First-principles data

tetragonal intermetallic CsRbMg₂Bi₂ [P4mm]
functional: r2SCAN
electron effective mass: 0.10 m_e

triclinic C₁₈H₁₂N₄ [P1̄], 1 GPa
functional: PBEsol+D3
electron effective mass: 0.99 m_e

Sb2S2Se [R3m]
functional: r2SCAN+D3(BJ)
electron effective mass: 0.26 m_e

triclinic PdS₆Br₂ [P1̄], +1% uniaxial deformation along [001]
functional: rev-vdW-DF2
electron effective mass: 1.08 m_e

C4H5N3O5 [P-1], at 1 GPa
functional: r2SCAN
remark: doubtful
electron effective mass: 4.77 m_e

tetragonal Zr₂N₂O [I4/mmm], biaxially strained by +3% in the (100) plane
functional: GLLB-SC
remark: doubtful
electron effective mass: 0.48 m_e

monoclinic Al₃GaBP₅ [Cm], +2% uniaxial deformation along [001]
functional: r2SCAN
remark: doubtful
electron effective mass: 0.34 m_e

monoclinic WSSe [Pm], +2.25% axial strain along [001] at fixed cross-section
functional: r2SCAN+D3(BJ)
electron effective mass: 0.48 m_e